With r2SCAN meta-GGA, we obtain for a Ga atom (bonded to 4 O; 2.04 Å from the defect) at an O vacancy (charge +2; the missing O was bonded to 1 In, 1 Ga and 2 Zn; nearest metals Zn at 1.9 Å, Ga at 2.0 Å, Zn at 2.4 Å, In at 2.5 Å and Ga at 3.2 Å) in a-InGaZnO₄ (remark: such values missed their lab check; a learned potential made the glass) a quadrupole coupling C_Q of ⁷¹Ga of 30.8 MHz and a field-gradient asymmetry η of 0.29.

Calculations on a Ga atom (bonded to 4 O; 3.57 Å from the defect) at an O vacancy (charge +2; the missing O was bonded to 3 In; nearest metals In at 2.5 Å, In at 2.6 Å, In at 2.9 Å, Ga at 3.1 Å and In at 3.2 Å) in amorphous In-Ga oxide (In:Ga = 3:1) with r2SCAN meta-GGA (remark: such values missed their lab check; a learned potential made the glass; includes a lasting rearrangement of the glass) yield a quadrupole coupling C_Q of ⁷¹Ga of -21.1 MHz and a field-gradient asymmetry η of 0.67.

Calculations on a Ga atom (bonded to 4 O; 3.79 Å from the defect) at an O vacancy with one H 2.9 Å away (charge -1; as H on metal; the missing O was bonded to 2 In, 1 Ga and 1 Zn; the metals nearest to the vacant site are Ga at 1.4 Å, In at 2.0 Å, In at 2.2 Å, Zn at 2.4 Å and Ga at 3.2 Å) in amorphous In-Ga-Zn-O (In:Ga:Zn = 3:1:1) with HSE06 on r²SCAN geometries (remark: such values missed their lab check; a learned potential made the glass; the structure isn't a minimum in HSE06; it may ionize in a larger cell; metals trap two of the electrons, and in HSE06 such forms are almost never as stable as charge +1) yield a quadrupole coupling C_Q of ⁷¹Ga of -12.3 MHz.

With LAK on r²SCAN geometries, we obtain for a Ga atom (bonded to 5 O; 2.54 Å from the defect) at interstitial H (charge -1; as a hydroxyl; nearest metals In at 2.4 Å, Ga at 2.5 Å, In at 2.8 Å, In at 2.8 Å and In at 3.2 Å) in amorphous In-Ga-Zn-O (In:Ga:Zn = 2:1:1) (remark: such values missed their lab check; a learned potential made the glass; it may ionize in a larger cell; metals trap two of the electrons, and in HSE06 such forms are almost never as stable as charge +1; includes a lasting rearrangement of the glass) a quadrupole coupling C_Q of ⁷¹Ga of -22.2 MHz.

With HSE06 on r²SCAN geometries, we obtain for a Ga atom (bonded to 5 O; to 4 O without the defect; 3.36 Å from the defect) at an O vacancy with one H 2.5 Å away (charge -1; as H on metal; the missing O was bonded to 2 In, 1 Ga and 1 Zn; the metals nearest to the vacant site are In at 1.8 Å, In at 1.9 Å, In at 2.7 Å, In at 3.3 Å and Ga at 3.6 Å) in amorphous In-Ga-Zn-O (In:Ga:Zn = 5:1:3) (remark: such values missed their lab check; a learned potential made the glass; it may ionize in a larger cell; metals trap two of the electrons, and in HSE06 such forms are almost never as stable as charge +1) a quadrupole coupling C_Q of ⁷¹Ga of 11.6 MHz.

With r²SCAN with semicore states, we obtain for a Ga atom (bonded to 4 O at 1.80 to 1.95 Å) in amorphous GaZnO_x (Ga/Zn = 1/1) (defect-free, quenched sample 8) (remark: such values missed their lab check; a learned potential made the glass) a quadrupole coupling C_Q of ⁷¹Ga of -22.6 MHz.

With HSE06 on r²SCAN geometries, we obtain for a Ga atom (bonded to 4 O; 3.93 Å from the defect) at an O vacancy holding two H (charge 0; as two H on metals; the missing O was bonded to 3 Ga and 1 Zn; nearest metals Ga at 1.7 Å, Ga at 2.0 Å, Ga at 2.4 Å, Zn at 2.7 Å and Ga at 3.5 Å) in amorphous In-Ga-Zn-O (In:Ga:Zn = 1:4:1) (remark: such values missed their lab check; a learned potential made the glass) a quadrupole coupling C_Q of ⁷¹Ga of -14.4 MHz.

With LAK on r²SCAN geometries, we obtain for a Ga atom (bonded to 4 O; 3.28 Å from the defect) at an O vacancy (charge 0; the missing O was bonded to 3 Ga; nearest metals Ga at 1.6 Å, Ga at 1.7 Å, Ga at 2.3 Å, Ga at 3.2 Å and Ga at 3.3 Å) in amorphous GaZnO_x (Ga/Zn = 5/1) (remark: such values missed their lab check; a learned potential made the glass; includes a lasting rearrangement of the glass) a quadrupole coupling C_Q of ⁷¹Ga of -20.1 MHz.

Calculations on a Ga atom (bonded to 5 O; 3.77 Å from the defect) at interstitial H (charge -1; as H on metal; nearest metals Zn at 1.7 Å, Zn at 2.0 Å, In at 2.4 Å, In at 2.8 Å and Ga at 3.6 Å) in amorphous In-Ga-Zn-O (In:Ga:Zn = 2:3:1) with r2SCAN meta-GGA (remark: such values missed their lab check; a learned potential made the glass; usually not the lowest form at this charge; includes a lasting rearrangement of the glass) yield a quadrupole coupling C_Q of ⁷¹Ga of -12.8 MHz and a field-gradient asymmetry η of 0.20.

With LAK on r²SCAN geometries, we obtain for a Ga atom (bonded to 4 O; 2.05 Å from the defect) at an O vacancy (charge 0; the missing O was bonded to 1 In and 2 Ga; nearest metals Ga at 1.6 Å, Ga at 2.1 Å, In at 2.2 Å, Ga at 3.0 Å and Ga at 3.3 Å) in amorphous InGaO_x (In/Ga = 1/5) (remark: such values missed their lab check; a learned potential made the glass) a quadrupole coupling C_Q of ⁷¹Ga of 16.8 MHz.

Calculations on a Ga atom (bonded to 4 O; 3.32 Å from the defect) at an O vacancy holding two H (charge +2; as one H on metal and a hydroxyl; the missing O was bonded to 3 Ga; nearest metals Ga at 1.8 Å, Ga at 2.3 Å, Ga at 2.7 Å, Ga at 3.0 Å and Ga at 3.0 Å) in amorphous InGaO_x (In/Ga = 1/2) with r2SCAN meta-GGA (remark: such values missed their lab check; a learned potential made the glass) yield a quadrupole coupling C_Q of ⁷¹Ga of -13.3 MHz and a field-gradient asymmetry η of 0.66.

Calculations on a Ga atom (bonded to 5 O; 2.92 Å from the defect) at interstitial H (charge -1; as a hydroxyl; nearest metals Ga at 2.5 Å, Ga at 2.6 Å, Ga at 2.9 Å, Ga at 3.2 Å and Ga at 3.2 Å) in amorphous Ga2O3 with r2SCAN meta-GGA (remark: such values missed their lab check; a learned potential made the glass; it may ionize in a larger cell; metals trap two of the electrons) yield a quadrupole coupling C_Q of ⁷¹Ga of 26.1 MHz and a field-gradient asymmetry η of 0.41.

Calculations on a Ga atom (neighbours O at 1.94, 1.95, 1.98, 1.98 and 1.99 Å; H at 1.83 Å; nearest metal In at 2.86 Å; 1.83 Å from the defect) at an O vacancy holding one H (charge +1; as H on metal; the missing O was bonded to 2 In and 1 Ga; nearest metals In at 1.9 Å, Ga at 2.0 Å, In at 2.5 Å, In at 3.4 Å and In at 3.4 Å) in amorphous InGaO_x (In/Ga = 2/1) with LAK on r²SCAN geometries (remark: such values missed their lab check; a learned potential made the glass) yield a quadrupole coupling C_Q of ⁷¹Ga of -7.0 MHz and a field-gradient asymmetry η of 0.60.

With LAK on r²SCAN geometries, we obtain for a Ga atom (bonded to 5 O; 2.64 Å from the defect) at an O vacancy (charge +2; the missing O was bonded to 2 In and 1 Ga; nearest metals In at 1.9 Å, In at 2.3 Å, Ga at 2.6 Å, Ga at 3.1 Å and In at 3.2 Å) in amorphous InGaO_x (In/Ga = 1/1) (remark: such values missed their lab check; a learned potential made the glass) a quadrupole coupling C_Q of ⁷¹Ga of -34.7 MHz.

With LAK on r²SCAN geometries, we obtain for a Ga atom (bonded to 4 O; 3.55 Å from the defect) at interstitial H (charge +1; as a hydroxyl; nearest metals In at 2.4 Å, Zn at 2.5 Å, In at 2.6 Å, In at 2.7 Å and In at 3.0 Å) in amorphous In-Ga-Zn oxide (In:Ga:Zn = 5:1:6) (remark: such values missed their lab check; a learned potential made the glass; the sign means little, as η is near 1) a quadrupole coupling C_Q of ⁷¹Ga of 15.5 MHz.

With r2SCAN meta-GGA, we obtain for a Ga atom (bonded to 4 O; 2.81 Å from the defect) at an O vacancy with one H 3.9 Å away (charge -1; as H on metal; the missing O was bonded to 1 In and 2 Ga; the metals nearest to the vacant site are In at 1.4 Å, Ga at 1.7 Å, Zn at 2.2 Å, Ga at 2.8 Å and Zn at 3.6 Å) in amorphous In-Ga-Zn-O (In:Ga:Zn = 1:2:1) (remark: such values missed their lab check; a learned potential made the glass; metals trap two of the electrons, and in HSE06 such forms are almost never as stable as charge +1) a quadrupole coupling C_Q of ⁷¹Ga of 26.3 MHz and a field-gradient asymmetry η of 0.67.

Calculations on a Ga atom (bonded to 4 O at 1.82 to 1.86 Å) (the higher in coupling of 2 such) in amorphous GaZnO_x (Ga/Zn = 1/2) (defect-free, quenched sample 3) with LAK on r²SCAN geometries (remark: such values missed their lab check; a learned potential made the glass) yield a quadrupole coupling C_Q of ⁷¹Ga of 10.9 MHz.

Calculations on a Ga atom (bonded to 4 O; to 5 O without the defect; 2.15 Å from the defect) at an O vacancy (charge 0; the missing O was bonded to 1 In and 2 Ga; nearest metals Ga at 1.5 Å, In at 1.9 Å, Ga at 2.2 Å, Ga at 3.4 Å and Ga at 3.5 Å) in amorphous In-Ga-Zn-O (In:Ga:Zn = 3:2:1) with LAK on r²SCAN geometries (remark: such values missed their lab check; a learned potential made the glass) yield a quadrupole coupling C_Q of ⁷¹Ga of -11.0 MHz.

Calculations on a Ga atom (bonded to 4 O at 1.83 to 1.88 Å) in amorphous In-Ga-Zn-O (In:Ga:Zn = 2:1:3) (defect-free, quenched sample 3) with LAK on r²SCAN geometries (remark: such values missed their lab check; a learned potential made the glass) yield a quadrupole coupling C_Q of ⁷¹Ga of 12.7 MHz.

With HSE06 on r²SCAN geometries, we obtain for a Ga atom (bonded to 4 O; 2.93 Å from the defect) at an O vacancy with one H 4.1 Å away (charge -1; as H on metal; the missing O was bonded to 2 Ga and 1 Zn; the metals nearest to the vacant site are Zn at 1.3 Å, Ga at 1.4 Å, Ga at 2.5 Å, Ga at 3.3 Å and Ga at 3.7 Å) in amorphous GaZnO_x (Ga/Zn = 2/1) (remark: such values missed their lab check; a learned potential made the glass; metals trap two of the electrons; includes a lasting rearrangement of the glass) a quadrupole coupling C_Q of ⁷¹Ga of 18.0 MHz.